crystal, symmetry, theory, E(lowest collinear) − E(spin spiral) [meV per magnetic atom], twist rate of the spin spiral [° per nm], departure from collinearity between the closest mutually rotated neighbouring moments in the spiral [deg], fraction of the spin-twist energy cost canceled by competing exchange interactions [%]
tetragonal NbMn4Si2, P4_2/mnm, r²SCAN, 0.0, 0, 0.00, 60